{"formula": "a-HfO2–crystalline gold interface", "xc": "DFT-r2SCAN", "remark": "a learned potential made the glass; this method failed its lab check", "effective work function [eV]": 5.140}